Calculated properties

orthorhombic WTe2(001) on a trigonal Mg3Sb2(10-11) substrate; r²SCAN+rVV10 (remark: this method failed a lab check: work of separation); work of separation: 0.37 J/m²
face-centered cubic Pt(111) on a hexagonal Ti3Se4(10-10) substrate; r²SCAN+rVV10; work of separation: 2.36 J/m²; shortest distance across: 2.36 Å; contact potential: 2.06 eV
WSi2(110) (molybdenum disilicide type) covered by Al(001); r²SCAN+rVV10; work of separation: 2.81 J/m²; work of adhesion (at most twice the metal's surface energy): 2.39 J/m²; contact angle: 0 degrees; spacing: 2.17 Å
cubic NiAl(110) on a B1 MgO(100) substrate; r²SCAN+rVV10 (remark: this method failed a lab check: work of separation); work of separation: 0.68 J/m²
layered hexagonal MgMoN2(0001) on a monoclinic BiO2(100) substrate; r²SCAN+rVV10; work of separation: 2.98 J/m²; shortest distance across: 1.93 Å; interface dipole: -2.03 eV
tetragonal TiAl(001) on a tetragonal InPS4(100) substrate; r²SCAN+rVV10 (remark: this method failed a lab check: work of separation); work of separation: 3.48 J/m²
hexagonal WC(10-10) on a cubic TiN(100) substrate; r²SCAN+rVV10; work of separation: 2.28 J/m²; shortest distance across: 2.14 Å; contact potential: 2.78 eV
defect chalcopyrite ZnAl2Te4(100) on a tetragonal CuInSe2(110) substrate; r²SCAN+rVV10; work of separation: 0.16 J/m²; shortest distance across: 3.07 Å; interface dipole: -0.50 eV
Pnma NiSi(001) on P4/mbm RbAlF4(001); r²SCAN+rVV10 (remark: this method failed a lab check: work of separation); work of separation: 0.22 J/m²
NaCl-type HoAs(100) on a hexagonal Ta2GaC(0001) substrate; r²SCAN+rVV10; work of separation: 2.66 J/m²; shortest distance across: 2.64 Å; contact potential: -1.05 eV
tetragonal BaTiO3(110) on a rhombohedral Bi2Se3(0001) substrate; r²SCAN+rVV10; work of separation: 0.30 J/m²; shortest distance across: 2.76 Å; interface dipole: -0.09 eV
Fm-3m CaSe(100) on P63mc InN(11-20); r²SCAN+rVV10; work of separation: 1.82 J/m²; shortest distance across: 2.34 Å; interface dipole: -1.04 eV
cubic SrMg(100) on a hexagonal BaAgSb(10-10) substrate; r²SCAN+rVV10 (remark: this method failed a lab check: work of separation); work of separation: 1.02 J/m²
cubic K2PdCl6(100) on a cubic CaO(100) substrate; r²SCAN+rVV10; work of separation: 0.42 J/m²; shortest distance across: 2.69 Å; interface dipole: 0.36 eV
Ti-terminated TiB2(0001) (aluminium diboride type) covered by Cu(001); r²SCAN+rVV10; work of separation: 4.48 J/m²; work of adhesion (at most twice the metal's surface energy): 4.04 J/m²; contact angle: 0 degrees; spacing: 2.10 Å
monoclinic Ga2Se3(010) on a trigonal Si3N4(10-10) substrate; r²SCAN+rVV10; work of separation: 1.58 J/m²; shortest distance across: 1.90 Å; interface dipole: 1.02 eV
Pm-3m MgAg(110) on Pm-3m ThRh3(110); r²SCAN+rVV10; work of separation: 3.17 J/m²; shortest distance across: 2.56 Å; contact potential: -0.23 eV
Pnnm RuSb2(110) on Pnma LaScO3(100); r²SCAN+rVV10; work of separation: 0.65 J/m²; shortest distance across: 2.12 Å; interface dipole: 0.93 eV
P63/mmc Ti3Al(0001) on P63/mmc Pm(0001); r²SCAN+rVV10; work of separation: 2.94 J/m²; shortest distance across: 2.92 Å; contact potential: 1.05 eV
cubic RuAl(110) on a monoclinic TiS3(001) substrate; r²SCAN+rVV10 (remark: this method failed a lab check: work of separation); work of separation: 1.77 J/m²
tetragonal MoB(001) on a tetragonal MgF2(100) substrate; r²SCAN+rVV10 (remark: this method failed a lab check: work of separation); work of separation: 0.77 J/m²
Ta(110) on BaO(110) (rock salt structure); r²SCAN+rVV10 (remark: this method failed a lab check: a work of adhesion's change between two substrates); work of separation: 1.90 J/m²; work of adhesion (at most twice the metal's surface energy): 1.90 J/m²; contact angle: 110 degrees
fluorite-type DyH2(111) on a hexagonal Si3N4(0001) substrate; r²SCAN+rVV10 (remark: this method failed a lab check: work of separation); work of separation: 3.09 J/m²
cubic Ti2C(100) on a Cu3Au-type HfIr3(100) substrate; r²SCAN+rVV10; work of separation: 4.91 J/m²; shortest distance across: 2.05 Å; contact potential: -1.35 eV